Simulation summary

Sc10Ge4N3 (I4/mmm), F substituting for N (site 1 of 2), 1 in 6 by SevenNet-l3i5 (machine-learned potential) -> substitution energy E$_{sub}$ -1.2 eV
chalcopyrite SnZnAs$_{2}$ (No. 122), S$_{As}$ defect, 1-in-16 replacement by PET-OMAD-S (machine-learned potential) -> substitution energy E$_{sub}$ -0.4 eV
Al$_{2}$CuIr (No. 67), Ga$_{Al}$ defect (14-fold site), 1-in-24 replacement by PET-OMAD-S (machine-learned potential) -> substitution energy E$_{sub}$ 0.7 eV
L12 Ru$_{3}$Nb, Zr$_{Ru}$ defect, 1-in-24 replacement by PBEsol (remark: doubtful) -> substitution energy E$_{sub}$ 0.2 eV